amorphous In-Zn oxide (In:Zn = 1:2), Zn atom (bonded to 4 O at 1.95 to 2.02 Å) (the higher in coupling of 2 such), defect-free, quenched sample 7 by HSE06 on r²SCAN geometries (remark: such values missed their lab check; a learned potential made the glass) -> quadrupole coupling C_Q of ⁶⁷Zn 9.9 MHz
amorphous indium gallium zinc oxide with an atomic ratio of In:Ga:Zn = 3:1:1, Zn atom (bonded to 4 O at 1.93 to 2.09 Å), quenched sample no. 8, free of defects by HSE06 on r²SCAN geometries (remark: such values missed their lab check; a learned potential made the glass) -> quadrupole coupling C_Q of ⁶⁷Zn 30.0 MHz
amorphous InGaZnO4, Zn atom (bonded to 4 O; 3.96 Å from the defect) at an O vacancy with one H 2.2 Å away (charge -1; as H on metal; the missing O was bonded to 1 Ga and 2 Zn; the metals nearest to the vacant site are Zn at 1.6 Å, Ga at 1.7 Å, Zn at 1.7 Å, Zn at 2.7 Å and Zn at 3.3 Å) by HSE06 on r²SCAN geometries (remark: such values missed their lab check; a learned potential made the glass; it may ionize in a larger cell; metals trap two of the electrons, and in HSE06 such forms are almost never as stable as charge +1) -> quadrupole coupling C_Q of ⁶⁷Zn 29.5 MHz
a-In-Zn-O (cation ratio In:Zn = 1:3), Zn atom (neighbours O at 1.81, 1.90 and 1.92 Å; nearest metal Zn at 2.76 Å; 2.36 Å from the defect) at an O vacancy (charge +2; the missing O was bonded to 1 In and 3 Zn; nearest metals Zn at 2.4 Å, In at 2.4 Å, Zn at 2.5 Å, Zn at 2.7 Å and Zn at 2.9 Å) by HSE06 on r²SCAN geometries (remark: such values missed their lab check; a learned potential made the glass) -> quadrupole coupling C_Q of ⁶⁷Zn 58.6 MHz, field-gradient asymmetry η 0.51
a-Ga-Zn-O (cation ratio Ga:Zn = 5:1), Zn atom (bonded to 5 O; 3.25 Å from the defect) at interstitial H (charge +1; as a hydroxyl; nearest metals Ga at 2.5 Å, Ga at 2.5 Å, Ga at 2.8 Å, Zn at 3.1 Å and Zn at 3.3 Å) by LAK on r²SCAN geometries (remark: such values missed their lab check; a learned potential made the glass) -> quadrupole coupling C_Q of ⁶⁷Zn 20.0 MHz
amorphous Ga-Zn oxide (Ga:Zn = 1:2), Zn atom (bonded to 4 O; 3.13 Å from the defect) at interstitial H (charge -1; as H on metal; nearest metals Zn at 1.7 Å, Ga at 1.7 Å, Zn at 2.7 Å, Zn at 3.0 Å and Zn at 3.1 Å) by r2SCAN (remark: such values missed their lab check; a learned potential made the glass; usually not the lowest form at this charge) -> quadrupole coupling C_Q of ⁶⁷Zn -13.9 MHz, field-gradient asymmetry η 0.75
a-In-Zn-O (cation ratio In:Zn = 1:1), Zn atom (bonded to 5 O at 2.02 to 2.20 Å), quenched sample no. 6, free of defects by r2SCAN (remark: such values missed their lab check; a learned potential made the glass) -> quadrupole coupling C_Q of ⁶⁷Zn 24.5 MHz, field-gradient asymmetry η 0.37
amorphous In-Ga-Zn oxide (In:Ga:Zn = 1:3:6), Zn atom (with a share of the trapped electrons; neighbours O at 1.92, 1.92 and 2.33 Å; nearest metal Zn at 2.45 Å; 4.58 Å from the defect) at interstitial H (charge -1; as a hydroxyl; nearest metals Zn at 2.4 Å, Ga at 2.4 Å, Zn at 2.5 Å, Zn at 2.6 Å and Ga at 2.6 Å) by HSE06 on r²SCAN geometries (remark: such values missed their lab check; a learned potential made the glass; metals trap two of the electrons, and in HSE06 such forms are almost never as stable as charge +1; includes a lasting rearrangement of the glass) -> quadrupole coupling C_Q of ⁶⁷Zn 34.6 MHz, field-gradient asymmetry η 0.47
amorphous indium gallium zinc oxide with an atomic ratio of In:Ga:Zn = 5:1:3, Zn atom (bonded to 4 O; 2.98 Å from the defect) at an O vacancy (charge +2; the missing O was bonded to 2 In and 2 Zn; nearest metals In at 2.1 Å, Zn at 2.4 Å, In at 2.5 Å, Zn at 2.7 Å and Zn at 2.9 Å) by HSE06 on r²SCAN geometries (remark: such values missed their lab check; a learned potential made the glass; includes a lasting rearrangement of the glass) -> quadrupole coupling C_Q of ⁶⁷Zn -19.7 MHz
amorphous In-Zn oxide (In:Zn = 2:1), Zn atom (bonded to 4 O; 3.70 Å from the defect) at interstitial H (charge -1; as H on metal; nearest metals Zn at 1.7 Å, In at 1.9 Å, In at 2.7 Å, In at 3.1 Å and In at 3.2 Å) by HSE06 on r²SCAN geometries (remark: such values missed their lab check; a learned potential made the glass; usually not the lowest form at this charge) -> quadrupole coupling C_Q of ⁶⁷Zn -11.6 MHz
amorphous indium gallium zinc oxide with an atomic ratio of In:Ga:Zn = 2:1:2, Zn atom (bonded to 5 O; 1.92 Å from the defect) at an O vacancy (charge +2; the missing O was bonded to 2 In, 1 Ga and 1 Zn; nearest metals Ga at 1.6 Å, Zn at 1.9 Å, In at 2.5 Å, In at 2.7 Å and In at 3.3 Å) by r2SCAN (remark: such values missed their lab check; a learned potential made the glass; includes a lasting rearrangement of the glass) -> quadrupole coupling C_Q of ⁶⁷Zn -6.3 MHz, field-gradient asymmetry η 0.75
amorphous indium gallium zinc oxide with an atomic ratio of In:Ga:Zn = 1:4:1, Zn atom (bonded to 5 O; 3.93 Å from the defect) at interstitial H (charge -1; as H on metal; nearest metals In at 1.9 Å, In at 2.1 Å, Ga at 2.8 Å, In at 3.0 Å and Ga at 3.0 Å) by r2SCAN (remark: such values missed their lab check; a learned potential made the glass; usually not the lowest form at this charge) -> quadrupole coupling C_Q of ⁶⁷Zn -16.0 MHz, field-gradient asymmetry η 0.30
a-Ga-Zn-O (cation ratio Ga:Zn = 1:5), Zn atom (bonded to 4 O; 2.08 Å from the defect) at an O vacancy (charge +2; the missing O was bonded to 4 Zn; nearest metals Zn at 2.1 Å, Zn at 2.6 Å, Zn at 2.7 Å, Zn at 2.8 Å and Zn at 3.4 Å) by HSE06 on r²SCAN geometries (remark: such values missed their lab check; a learned potential made the glass) -> quadrupole coupling C_Q of ⁶⁷Zn 36.8 MHz
a-In-Zn-O (cation ratio In:Zn = 1:5), Zn atom (bonded to 4 O; 3.85 Å from the defect) (the lower in coupling of 2 such) at two interstitial H from a split H2 (charge 0; as one H on metal and a hydroxyl; the metals nearest to either H are Zn at 1.6 Å, Zn at 2.4 Å, Zn at 2.5 Å, In at 2.6 Å and In at 2.7 Å) by r2SCAN (remark: such values missed their lab check; a learned potential made the glass; includes a lasting rearrangement of the glass) -> quadrupole coupling C_Q of ⁶⁷Zn 19.2 MHz, field-gradient asymmetry η 0.51
amorphous indium gallium zinc oxide with an atomic ratio of In:Ga:Zn = 2:1:3, Zn atom (bonded to 4 O; to 5 O without the defect; 2.52 Å from the defect) at an O vacancy (charge 0; the missing O was bonded to 2 In, 1 Ga and 1 Zn; nearest metals In at 2.3 Å, In at 2.4 Å, Zn at 2.5 Å, Ga at 3.0 Å and Zn at 3.2 Å) by HSE06 on r²SCAN geometries (remark: such values missed their lab check; a learned potential made the glass) -> quadrupole coupling C_Q of ⁶⁷Zn -30.1 MHz
amorphous Ga-Zn oxide (Ga:Zn = 1:1), Zn atom (bonded to 4 O; 3.65 Å from the defect) at an O vacancy holding one H (charge +1; as H on metal; the missing O was bonded to 1 Ga and 2 Zn; nearest metals Zn at 1.7 Å, Zn at 2.0 Å, Ga at 2.9 Å, Ga at 3.0 Å and Ga at 3.4 Å) by HSE06 on r²SCAN geometries (remark: such values missed their lab check; a learned potential made the glass) -> quadrupole coupling C_Q of ⁶⁷Zn 32.5 MHz
a-Ga-Zn-O (cation ratio Ga:Zn = 2:1), Zn atom (bonded to 4 O at 1.94 to 2.03 Å), quenched sample no. 5, free of defects by r2SCAN (remark: such values missed their lab check; a learned potential made the glass) -> quadrupole coupling C_Q of ⁶⁷Zn 10.9 MHz, field-gradient asymmetry η 0.02
a-In-Zn-O (cation ratio In:Zn = 5:1), Zn atom (bonded to 4 O; 3.98 Å from the defect) at an O vacancy holding one H (charge +1; as H on metal; the missing O was bonded to 2 In and 1 Zn; nearest metals Zn at 1.9 Å, In at 2.2 Å, In at 2.6 Å, Zn at 2.7 Å and In at 3.3 Å) by HSE06 on r²SCAN geometries (remark: such values missed their lab check; a learned potential made the glass; includes a lasting rearrangement of the glass; the sign means little, as η is near 1) -> quadrupole coupling C_Q of ⁶⁷Zn -25.3 MHz
amorphous indium gallium zinc oxide with an atomic ratio of In:Ga:Zn = 1:1:2, Zn atom (bonded to 4 O; 2.02 Å from the defect) at an O vacancy (charge +2; the missing O was bonded to 1 In and 2 Zn; nearest metals Zn at 2.0 Å, Zn at 2.4 Å, In at 2.7 Å, Ga at 3.1 Å and Ga at 3.5 Å) by r2SCAN (remark: such values missed their lab check; a learned potential made the glass) -> quadrupole coupling C_Q of ⁶⁷Zn 21.9 MHz, field-gradient asymmetry η 0.54
amorphous indium gallium zinc oxide with an atomic ratio of In:Ga:Zn = 3:1:2, Zn atom (neighbours O at 1.97, 2.00, 2.04, 2.11 and 2.13 Å; nearest metal In at 3.10 Å; 2.47 Å from the defect) at interstitial H (charge +1; as a hydroxyl; nearest metals Zn at 2.3 Å, Zn at 2.5 Å, Zn at 2.8 Å, Ga at 3.1 Å and Zn at 3.1 Å) by r2SCAN (remark: such values missed their lab check; a learned potential made the glass) -> quadrupole coupling C_Q of ⁶⁷Zn 22.7 MHz, field-gradient asymmetry η 0.49
amorphous indium gallium zinc oxide with an atomic ratio of In:Ga:Zn = 3:2:1, Zn atom (bonded to 4 O; 3.98 Å from the defect) at an O vacancy holding two H (charge 0; as two H on metals; the missing O was bonded to 1 In and 2 Ga; nearest metals Ga at 2.1 Å, In at 2.1 Å, Ga at 2.4 Å, Ga at 3.2 Å and In at 3.7 Å) by HSE06 on r²SCAN geometries (remark: such values missed their lab check; a learned potential made the glass) -> quadrupole coupling C_Q of ⁶⁷Zn 27.6 MHz
amorphous indium gallium zinc oxide with an atomic ratio of In:Ga:Zn = 5:1:6, Zn atom (bonded to 4 O; 2.13 Å from the defect) at an O vacancy (charge +2; the missing O was bonded to 2 In and 2 Zn; nearest metals Zn at 2.1 Å, In at 2.2 Å, In at 2.3 Å, Zn at 2.4 Å and Zn at 3.2 Å) by r2SCAN (remark: such values missed their lab check; a learned potential made the glass) -> quadrupole coupling C_Q of ⁶⁷Zn -18.2 MHz, field-gradient asymmetry η 0.75
amorphous In-Ga-Zn oxide (In:Ga:Zn = 1:1:4), Zn atom (bonded to 4 O; 3.58 Å from the defect) at an O vacancy (charge 0; the missing O was bonded to 1 In and 3 Zn; nearest metals Zn at 1.5 Å, Zn at 1.6 Å, Zn at 1.6 Å, In at 2.4 Å and Zn at 3.6 Å) by r2SCAN (remark: such values missed their lab check; a learned potential made the glass) -> quadrupole coupling C_Q of ⁶⁷Zn -28.3 MHz, field-gradient asymmetry η 0.79
amorphous In-Ga-Zn oxide (In:Ga:Zn = 1:2:1), Zn atom (bonded to 4 O; 3.91 Å from the defect) at interstitial H (charge -1; as H on metal; nearest metals Ga at 1.6 Å, Ga at 1.8 Å, Ga at 2.8 Å, In at 3.0 Å and Ga at 3.2 Å) by HSE06 on r²SCAN geometries (remark: such values missed their lab check; a learned potential made the glass; usually not the lowest form at this charge) -> quadrupole coupling C_Q of ⁶⁷Zn -18.9 MHz